DFT results

| formula | space group | case | theory | result |
|---|---|---|---|---|
| CsCl-type LuAu | - | (001) biaxial strain, ε_∥ = +3%, ε_⊥ = 0 | DFT-PBEsol | density of states within about 0.2 eV of the Fermi level 0.501 states/eV per atom; mean Fermi velocity 6.990 10⁵ m/s; mean in-plane stress, positive in tension 5.817 GPa |
| Mn₂FeNi₃ | #47 | under uniaxial strain of -2% in the [100] direction | DFT-PBE | density of states within about 0.2 eV of the Fermi level 1.187 states/eV per atom; spin polarisation near the Fermi level 33.14 %; largest spin moment on one atom 2.322 μB |